barium zirconium oxide (Ba6ZrO8) [No. 139]
functional: DFT (r2SCAN)
bulk elastic modulus: 85 GPa

cesium protactinium oxide (CsPaO3) [No. 221]
functional: DFT (r2SCAN)
atomic volume: 17.4 A^3/atom

AgZn2O4B [No. 14]
functional: DFT (r2SCAN)
modulus of elasticity in shear: 24 GPa
Young's modulus E: 66 GPa

Hf5Ge3C [No. 193], non-spin-polarized
functional: DFT (r2SCAN)
atomic volume: 17.0 A^3/atom